{"formula": "NbC", "sg": "Fm-3m, No. 225", "case": "(110)[1-10] shear loading, all other σij = 0", "xc": "r²SCAN", "remark": "not checked against measurements; approximate; only a few wavevectors were tested", "ideal strength (true stress, limited by phonon instability) [GPa]": 23.0, "engineering shear strain γ at first instability [%]": 9.3}